Calculated properties

1. RuAl (space group Pm-3m), (430) surface, unreconstructed, vicinal to (110), second lowest-energy edge termination in PBEsol at midway chemical potentials, whose least coordinated atom is Ru with 8 neighbours, with 0.5 fewer Al atoms per period than the crystal and its terraces would have: PBEsol (remark: not checked against measurements) surface energy (chemical potentials midway between the pure elements' limits) 2.98 J m-2
2. tetragonal Mo₅Si₃ (space group No. 140), (110)-oriented surface, outer planes as cut: Mo2/Si/Mo2/Si2 at depths of 0.0/0.9/1.0/2.1 Å, axes: 9.7 × 9.7 × 4.9 Å: r2SCAN+rVV10//rev-vdW-DF2 (remark: not checked against measurements) surface energy (at mid-range chemical potentials) 3.56 J m-2
3. a free-standing (001) film of 3 cation layers cut from α-PbO2-type (Pbcn) GeO2, indexed on a 4.3 × 5.3 × 4.8 Å cell, bare: HSE06 on r2SCAN+rVV10 geometries (remark: not checked against measurements; it may have no barrier to the lower form; only metastable) surface energy (mean of both faces) 1.38 J m-2, E − E_bulk(rutile, P42/mnm) 773.8 meV per cation, magnitude of the vacuum-level step across the film 0.00 eV
4. Mo (space group Im-3m), (5 5 -2) surface, unreconstructed, vicinal to (110): RPBE on rescaled PBEsol geometries (remark: not checked against measurements) surface energy 2.83 J m-2